Calculated properties

At the transition-state theory on optB88-vdW//r2SCAN+rVV10 level, tricarbonyl(trimethylenemethane)ruthenium adsorbed on a full inhibitor layer of butylphosphonic acid (bound by BuPO3H2 → PC4H10O3* + H*; 2.8 per nm²) on wurtzite CoO(0001) with 5.7 bridging OH per nm² (a model of native cobalt oxide) (surface cell area 1.40 nm²) (remark: not checked against measurements; this method nearly closes the oxide's gap; with estimated vibrations) shows a Arrhenius activation energy of molecular desorption (250 °C) of 0.74 eV, a log10 of the rate constant of molecular desorption in s⁻¹ (150 °C) of 8.7, a log10 of the rate constant of molecular desorption in s⁻¹ (250 °C) of 10.4 and a log10 of the rate constant of molecular desorption in s⁻¹ (350 °C) of 11.5.

According to transition-state theory on optB88-vdW//r2SCAN+rVV10, MoCl5 adsorbed on a full inhibitor layer of butylphosphonic acid (bound by BuPO3H2 → PC4H10O3* + ½ H2; 5.2 per nm²), less one molecule per cell, on bare TaN(100), cubic phase, distorted (surface cell area 1.54 nm²) (remark: not checked against measurements; each molecule is taken to wait as the bound ion; its electronic state is in doubt; the adsorbed precursor is ionized, so this holds only at about one per cell; the ideal slab's distortion is peculiar to this cell; the reference layer relaxed to a lower form; with estimated vibrations) has a Arrhenius activation energy of molecular desorption (400 °C) of 2.14 eV, a log10 of the rate constant of molecular desorption in s⁻¹ (250 °C) of -3.8, a log10 of the rate constant of molecular desorption in s⁻¹ (400 °C) of 0.9 and a log10 of the rate constant of molecular desorption in s⁻¹ (550 °C) of 3.8.

At the transition-state theory on r2SCAN+rVV10 level, hydridodimethylaluminium adsorbed on a full inhibitor layer of (dimethylamino)trimethylsilane (bound by SiMe3(NMe2) + H* → SiC3H9* + C2H7N; 2.8 per nm²), less one molecule per cell, on amorphous SiO2 with 4.1 OH per 100 Å² of surface (surface cell area 1.45 nm²) (remark: not checked against measurements; one patch of a glass that a learned potential made; the slab has a lower form; with estimated vibrations) shows a Arrhenius activation energy of molecular desorption (250 °C) of 0.94 eV, a log10 of the prefactor of molecular desorption in s⁻¹ (250 °C) of 18.9, a log10 of the rate constant of molecular desorption in s⁻¹ (150 °C) of 7.7, a log10 of the rate constant of molecular desorption in s⁻¹ (250 °C) of 9.9 and a log10 of the rate constant of molecular desorption in s⁻¹ (350 °C) of 11.3.

At the transition-state theory on r2SCAN+rVV10 level, tetrakis(dimethylamido)hafnium adsorbed on amine-functionalized monoclinic HfO2(001) bearing 3.8 bridging NH2 and 3.8 bridging OH groups per square nanometer (surface cell area 1.06 nm²) (remark: not checked against measurements; crowded by its periodic images; the slab has a lower form) shows a Arrhenius activation energy of molecular desorption (250 °C) of 1.40 eV, a log10 of the prefactor of molecular desorption in s⁻¹ (250 °C) of 23.9, a log10 of the rate constant of molecular desorption in s⁻¹ (150 °C) of 7.2, a log10 of the rate constant of molecular desorption in s⁻¹ (250 °C) of 10.4 and a log10 of the rate constant of molecular desorption in s⁻¹ (350 °C) of 12.5.

At the transition-state theory on optB88-vdW//r2SCAN+rVV10 level, MoO2Cl2 adsorbed on a full inhibitor layer of iodoethane (bound by EtI → C2H5* + I*; 1.7 per nm²) on clean TiN(100) surface (surface cell area 1.78 nm²) (remark: not checked against measurements; with estimated vibrations) shows a Arrhenius activation energy of molecular desorption (400 °C) of 3.28 eV, a log10 of the rate constant of molecular desorption in s⁻¹ (250 °C) of -12.5, a log10 of the rate constant of molecular desorption in s⁻¹ (400 °C) of -5.4 and a log10 of the rate constant of molecular desorption in s⁻¹ (550 °C) of -1.0.

At the transition-state theory on rev-vdW-DF2//r2SCAN+rVV10 level, MoO2Cl2 adsorbed on a full inhibitor layer of aniline (bound by aniline → C6H6N* + ½ H2; 3.3 per nm²), less one molecule per cell, on bare ruthenium(10-10) (surface cell area 0.92 nm²) (remark: not checked against measurements; its electronic state is in doubt; r2SCAN+rVV10's magnetism here may be an artefact; with estimated vibrations) shows a Arrhenius activation energy of molecular desorption (400 °C) of 1.98 eV, a log10 of the rate constant of molecular desorption in s⁻¹ (250 °C) of -1.8, a log10 of the rate constant of molecular desorption in s⁻¹ (400 °C) of 2.5 and a log10 of the rate constant of molecular desorption in s⁻¹ (550 °C) of 5.2.

According to transition-state theory on optB88-vdW//r2SCAN+rVV10, MoF6 adsorbed on Si-H/NH-terminated β-Si3N4(0001) (6.0 and 6.0 nm⁻², respectively) (surface cell area 1.50 nm²) (remark: not checked against measurements; includes a rearrangement of the surface; the adsorbed molecule has a nearly broken bond) has a Arrhenius activation energy of molecular desorption (250 °C) of 1.21 eV, a log10 of the rate constant of molecular desorption in s⁻¹ (150 °C) of 1.1, a log10 of the rate constant of molecular desorption in s⁻¹ (250 °C) of 3.9, a log10 of the rate constant of molecular desorption in s⁻¹ (350 °C) of 5.7 and a log10 of the rate constant of molecular desorption in s⁻¹ (450 °C) of 7.1.

According to transition-state theory on optB88-vdW//r2SCAN+rVV10, RuO4 adsorbed on Si0.5Ge0.5(100), with OH on each dimer's Si and H on its Ge, on alternate sides of the row (1.22 nm² cell) (remark: not checked against measurements; a lower, reacted state exists; an electron probably moves on adsorption; one random arrangement of the alloy) has a Arrhenius activation energy of molecular desorption (250 °C) of 0.82 eV, a log10 of the rate constant of molecular desorption in s⁻¹ (150 °C) of 6.1, a log10 of the rate constant of molecular desorption in s⁻¹ (250 °C) of 8.0, a log10 of the rate constant of molecular desorption in s⁻¹ (350 °C) of 9.3 and a log10 of the rate constant of molecular desorption in s⁻¹ (450 °C) of 10.2.

At the transition-state theory on optB88-vdW//r2SCAN+rVV10 level, MoF6 adsorbed on a full inhibitor layer of 3-hexyne (bound by hexyne → C6H9* + ½ H2; 3.3 per nm²) on bare molybdenum(110) (surface cell area 1.54 nm²) (remark: not checked against measurements; it binds more strongly between the inhibitors; the adsorbed precursor is ionized, so this holds only at about one per cell; with estimated vibrations) shows a Arrhenius activation energy of molecular desorption (400 °C) of 1.28 eV, a log10 of the rate constant of molecular desorption in s⁻¹ (250 °C) of 3.0, a log10 of the rate constant of molecular desorption in s⁻¹ (400 °C) of 5.8 and a log10 of the rate constant of molecular desorption in s⁻¹ (550 °C) of 7.5.

At the transition-state theory on r2SCAN+rVV10 level, bis(ethylcyclopentadienyl)ruthenium adsorbed on bare NiAl(110) (0.92 nm² cell) (remark: not checked against measurements; crowded by its periodic images) shows a Arrhenius activation energy of molecular desorption (250 °C) of 0.84 eV, a log10 of the prefactor of molecular desorption in s⁻¹ (250 °C) of 16.9, a log10 of the rate constant of molecular desorption in s⁻¹ (150 °C) of 6.8, a log10 of the rate constant of molecular desorption in s⁻¹ (250 °C) of 8.8, a log10 of the rate constant of molecular desorption in s⁻¹ (350 °C) of 10.1 and a log10 of the rate constant of molecular desorption in s⁻¹ (450 °C) of 11.0.

At the transition-state theory on optB88-vdW//r2SCAN+rVV10 level, WOCl4 adsorbed on a full inhibitor layer of (dimethylamino)trimethylsilane (bound by SiMe3(NMe2) → SiC5H14N* + ½ H2; 2.0 per nm²), less one molecule per cell, on bare tungsten(110) (surface cell area 1.48 nm²) (remark: not checked against measurements; with estimated vibrations) shows a Arrhenius activation energy of molecular desorption (400 °C) of 4.05 eV, a log10 of the rate constant of molecular desorption in s⁻¹ (250 °C) of -21.4, a log10 of the rate constant of molecular desorption in s⁻¹ (400 °C) of -12.6 and a log10 of the rate constant of molecular desorption in s⁻¹ (550 °C) of -7.1.

According to transition-state theory on rev-vdW-DF2//r2SCAN+rVV10, MoCl5 adsorbed on a full inhibitor layer of trimethoxy(phenyl)silane (bound by SiPh(OMe)3 + H* → SiC8H11O2* + CH4O; 1.8 per nm²) on amorphous Al2O3 with 7.2 OH per 100 Å² of surface (surface cell area 1.11 nm²) (remark: not checked against measurements; one patch of a glass that a learned potential made; the slab has a lower form; with estimated vibrations) has a Arrhenius activation energy of molecular desorption (400 °C) of 0.78 eV, a log10 of the rate constant of molecular desorption in s⁻¹ (250 °C) of 10.7 and a log10 of the rate constant of molecular desorption in s⁻¹ (400 °C) of 12.4.